First-principles data

[EAM (force field)] Ta5Ag3 (space group C2/m), -0.8% (010) biaxial strain: volume per atom = 18.1 Å³/atom
[GGA-PBEsol] Sr2ZnGeN (space group P21/m): N(E) within ~0.2 eV of EF = 0.519 states/eV per atom, polycrystalline shear modulus in the Voigt-Reuss-Hill approximation = 27.15 GPa, Young's modulus (Voigt–Reuss–Hill average) = 69.21 GPa, Poisson's ratio (Voigt–Reuss–Hill average) = 0.274, polycrystalline longitudinal elastic wave velocity vl = 4.262 km/s, transverse sound velocity vt of the polycrystalline aggregate = 2.377 km/s
[GGA-PBEsol] NaTbO2 (space group Imma) (remark: doubtful: the gap is so narrow that the bands may be crossed or inverted): calculated energy gap = 0.05 eV
[PBEsol+DMFT] Co2Cu3Al4 (space group Pmmm): max. long-lived d moment (PM state) = 1.204 Bohr magnetons, maximum instantaneous local moment of a d shell = 1.685 Bohr magnetons, QP mass enhancement = 3.336
[GGA-PBEsol] ScGaGe (space group Cmcm): N(E) within ~0.2 eV of EF = 0.370 states/eV per atom, polycrystalline shear modulus in the Voigt-Reuss-Hill approximation = 40.59 GPa, Young's modulus (Voigt–Reuss–Hill average) = 105.5 GPa, Poisson's ratio (Voigt–Reuss–Hill average) = 0.300, polycrystalline longitudinal elastic wave velocity vl = 4.922 km/s, transverse sound velocity vt of the polycrystalline aggregate = 2.631 km/s
[HSEsol] Li2UF8 (space group I4/mmm): calculated energy gap = 4.71 eV
[r²SCAN] Al6PSb5 (space group Pmmm), at 3 GPa: volume per atom = 20.0 Å³/atom
[r²SCAN] La2NiCu (space group Amm2): N(E) within ~0.2 eV of EF = 0.941 states/eV per atom, mean carrier speed at the Fermi energy = 3.247 10⁵ m/s, ΔE (vs. P21/m phase) = 7.75 meV/atom